Computed values

| Crystal | System | Functional | Remark | Electric quadrupole coupling constant C_Q of the O-17 nucleus [MHz] |
|---|---|---|---|---|
| low-density a-InGaZnO4 model with ρ = 5.24 g·cm⁻³ | O atom (bonded to 2 In and 1 Ga; 3.05 Å from the defect) at an O vacancy (charge +2; the missing O was bonded to 2 In and 2 Zn; nearest metals Zn at 2.3 Å, In at 2.5 Å, Zn at 3.1 Å, Ga at 3.3 Å and In at 3.3 Å) | LAK on r2SCAN geometries | such values missed their lab check; a learned potential made the glass | 4.97 |